{"formula": "diffusion of the pair of substitutional Ta and a vacancy on Ti sites along the (011) twin boundary in C54 TiSi2", "case": "with a the shortest axis and c the longest", "xc": "PBEsol", "remark": "not checked against measurements", "point-defect segregation energy from bulk TiSi2 (negative if exothermic) [eV]": -0.28}